Compound & Symmetry & Theory & Result \\
\hline
BaCuScSeS$_2$ & Cmcm, #63 & r2SCAN & elastic constant (C11) 129 GPa; elastic constant (C12) 41.2 GPa; elastic constant (C13) 22.9 GPa; elastic constant (C22) 92.3 GPa; elastic constant (C23) 26.9 GPa; elastic constant (C33) 118 GPa \\
GeOF$_2$ & P2$_1$, #4 & r2SCAN+rVV10 & elastic constant (C11) 27.2 GPa; elastic constant (C12) 3.1 GPa; elastic constant (C13) 9.1 GPa; elastic constant (C22) 53.7 GPa; elastic constant (C23) 6.2 GPa; elastic constant (C33) 41.8 GPa \\
RhIrP6 & C2/m & r2SCAN & elastic constant (C11) 326 GPa; elastic constant (C12) 91.0 GPa; elastic constant (C13) 95.4 GPa; elastic constant (C22) 333 GPa; elastic constant (C23) 93.2 GPa; elastic constant (C33) 333 GPa \\
lanthanum iridium gold germanide (LaIrAuGe$_2$) & P4/nmm, #129 & r2SCAN & elastic constant (C11) 197 GPa; elastic constant (C12) 75.9 GPa; elastic constant (C13) 107 GPa; elastic constant (C33) 199 GPa; elastic constant (C44) 49.9 GPa; elastic constant (C66) 19.3 GPa \\
samarium nickel silicide (Sm$_3$NiSi$_2$) & Pnma, #62 & r2SCAN & elastic constant (C44) 58.3 GPa; elastic constant (C55) 42.2 GPa; elastic constant (C66) 51.7 GPa \\
Sr-Pt-Sn compound Sr$_2$PtSn$_2$ & C2/m, #12 & r2SCAN & elastic constant (C46) 4.9 GPa \\
Ag$_2$CdSiTeS$_3$ & Cm, #8 & r2SCAN & elastic constant (C11) 87.4 GPa; elastic constant (C12) 32.1 GPa; elastic constant (C13) 45.7 GPa; elastic constant (C22) 74.9 GPa; elastic constant (C23) 43.2 GPa; elastic constant (C33) 67.0 GPa \\
La-Pt-Al compound LaPtAl$_4$ & Cmcm, #63 & r2SCAN & elastic constant (C11) 187 GPa; elastic constant (C12) 42.3 GPa; elastic constant (C13) 72.1 GPa; elastic constant (C22) 166 GPa; elastic constant (C23) 45.2 GPa; elastic constant (C33) 151 GPa \\
strontium copper fluoride (SrCu$_2$F$_6$) & C2/m, #12 & r2SCAN & elastic constant (C46) -9.8 GPa \\
Mg-Pd-Sn compound Mg$_4$Pd$_2$Sn$_5$ & P2/m, #10 & r2SCAN & elastic constant (C44) 21.1 GPa; elastic constant (C55) 21.2 GPa; elastic constant (C66) 18.7 GPa; elastic constant (C15) -2.6 GPa; elastic constant (C25) -3.2 GPa; elastic constant (C35) -0.4 GPa \\
C4H14Cl2NO8Sm & P21 & r2SCAN+rVV10 & elastic constant (C44) 10.2 GPa; elastic constant (C55) 14.2 GPa; elastic constant (C66) 6.4 GPa; elastic constant (C15) 2.2 GPa; elastic constant (C25) 0.0 GPa; elastic constant (C35) -0.7 GPa \\
Zr3FeIr2Ga2Al & Cm & r2SCAN & elastic constant (C44) 91.1 GPa; elastic constant (C55) 83.1 GPa; elastic constant (C66) 96.7 GPa; elastic constant (C15) -1.1 GPa; elastic constant (C25) 0.2 GPa; elastic constant (C35) -0.6 GPa \\
Sc2TiIn3 & Cmmm & r2SCAN & elastic constant (C11) 132 GPa; elastic constant (C12) 46.2 GPa; elastic constant (C13) 55.1 GPa; elastic constant (C22) 132 GPa; elastic constant (C23) 53.7 GPa; elastic constant (C33) 130 GPa \\
C12H20N6O2 & P-1 & r2SCAN+rVV10 & elastic constant (C11) 28.9 GPa; elastic constant (C12) 10.2 GPa; elastic constant (C13) 5.6 GPa; elastic constant (C22) 20.5 GPa; elastic constant (C23) 7.9 GPa; elastic constant (C33) 20.7 GPa \\
Hf-Ta-Zn compound Hf$_4$TaZn$_3$ & P4/mmm, #123 & r2SCAN & elastic constant (C11) 150 GPa; elastic constant (C12) 122 GPa; elastic constant (C13) 116 GPa; elastic constant (C33) 150 GPa; elastic constant (C44) 94.0 GPa; elastic constant (C66) 71.1 GPa \\
tetrachloro(2,2'-bipyridine)platinum(IV) (PtC$_{10}$N$_2$H$_8$Cl$_4$) & P$\bar{1}$, #2 & r2SCAN+rVV10 & elastic constant (C24) 0.9 GPa; elastic constant (C25) -4.5 GPa; elastic constant (C26) -5.7 GPa; elastic constant (C34) 4.9 GPa; elastic constant (C35) -0.3 GPa; elastic constant (C36) 1.8 GPa \\
Ba$_3$As$_2$S$_8$ & R$\bar{3}$m, #166 & r2SCAN+rVV10 & elastic constant (C11) 78.0 GPa; elastic constant (C12) 33.0 GPa; elastic constant (C13) 20.4 GPa; elastic constant (C33) 85.1 GPa; elastic constant (C44) 14.2 GPa; elastic constant (C14) -0.8 GPa \\
C12H12BN8O4PbRe & P-1 & r2SCAN+rVV10 & elastic constant (C11) 32.7 GPa; elastic constant (C12) 13.1 GPa; elastic constant (C13) 13.1 GPa; elastic constant (C22) 21.4 GPa; elastic constant (C23) 8.3 GPa; elastic constant (C33) 30.3 GPa \\
ordered Y$_3$AuSe$_{1.5}$S$_{0.5}$ & C2/m, #12 & r2SCAN & elastic constant (C44) 73.7 GPa; elastic constant (C55) 36.1 GPa; elastic constant (C66) 26.4 GPa; elastic constant (C15) 20.4 GPa; elastic constant (C25) -15.6 GPa; elastic constant (C35) -13.5 GPa \\
ruthenium gallium antimonide (Ru$_2$GaSb) & Fm$\bar{3}$m, #225 & r2SCAN & elastic constant (C11) 373 GPa; elastic constant (C12) 127 GPa; elastic constant (C44) 51.8 GPa \\
Y-Ni-Sn compound YNi$_4$Sn$_{12}$ & Im$\bar{3}$, #204 & r2SCAN & elastic constant (C11) 144 GPa; elastic constant (C12) 49.3 GPa; elastic constant (C44) 20.6 GPa \\
Tl$_5$Nb$_2$S$_4$Cl$_9$ & Immm, #71 & r2SCAN+rVV10 & elastic constant (C44) 20.1 GPa; elastic constant (C55) 8.4 GPa; elastic constant (C66) 7.0 GPa \\
CaBiO3 & R-3 & r2SCAN & elastic constant (C11) 195 GPa; elastic constant (C12) 105 GPa; elastic constant (C13) 63.0 GPa; elastic constant (C33) 113 GPa; elastic constant (C44) 44.9 GPa; elastic constant (C14) 0.4 GPa \\
Y-Pt-Al compound YPt$_2$Al$_2$ & I4/mmm, #139 & r2SCAN & elastic constant (C11) 148 GPa; elastic constant (C12) 128 GPa; elastic constant (C13) 124 GPa; elastic constant (C33) 187 GPa; elastic constant (C44) 42.9 GPa; elastic constant (C66) 45.4 GPa \\
Y5Mg4Ru4 & I4/m & r2SCAN & elastic constant (C16) 5.0 GPa \\
olivine LiFeAsO4 & Pnma & r2SCAN+U & elastic constant (C11) 137 GPa; elastic constant (C12) 62.1 GPa; elastic constant (C13) 54.3 GPa; elastic constant (C22) 177 GPa; elastic constant (C23) 42.7 GPa; elastic constant (C33) 176 GPa \\
La$_6$C$_2$O$_2$N & C2/m, #12 & r2SCAN & elastic constant (C44) 44.0 GPa; elastic constant (C55) 47.7 GPa; elastic constant (C66) 49.2 GPa; elastic constant (C15) -1.4 GPa; elastic constant (C25) 1.5 GPa; elastic constant (C35) 0.7 GPa \\
V-Ga compound V$_7$Ga$_3$ & C2/m, #12 & r2SCAN & elastic constant (C11) 230 GPa; elastic constant (C12) 119 GPa; elastic constant (C13) 83.9 GPa; elastic constant (C22) 259 GPa; elastic constant (C23) 51.7 GPa; elastic constant (C33) 271 GPa \\
orthorhombic GeS2 & Fdd2 & r2SCAN+rVV10 & elastic constant (C11) 56.1 GPa; elastic constant (C12) 12.3 GPa; elastic constant (C13) 19.7 GPa; elastic constant (C22) 72.4 GPa; elastic constant (C23) 7.6 GPa; elastic constant (C33) 23.5 GPa \\
Mg-Pt-Ga compound Mg$_4$Pt$_7$Ga$_6$ & Im$\bar{3}$m, #229 & r2SCAN & elastic constant (C11) 216 GPa; elastic constant (C12) 106 GPa; elastic constant (C44) 45.3 GPa \\
Sr$_3$SeO$_6$ & P2$_1$/c, #14 & r2SCAN & elastic constant (C11) 184 GPa; elastic constant (C12) 114 GPa; elastic constant (C13) 71.3 GPa; elastic constant (C22) 168 GPa; elastic constant (C23) 61.8 GPa; elastic constant (C33) 227 GPa \\
Nd$_2$NCl$_3$ & Pbcn, #60 & r2SCAN & elastic constant (C44) 11.9 GPa; elastic constant (C55) 18.1 GPa; elastic constant (C66) 35.9 GPa \\